NiRuSc₂ (P4/mmm), at 5 GPa by HSE06 (remark: without LO-TO splitting) -> top optical phonon 339 cm⁻¹
CdPb₄STe₄ (R3̄m), (0001)-plane biaxial strain: +1.6%, cell clamped out of plane by HSE06 -> calculated smallest direct gap 1.102 eV, energy relative to the unstrained cell 5.120 meV/atom, mean in-plane stress, positive in tension 1.574 GPa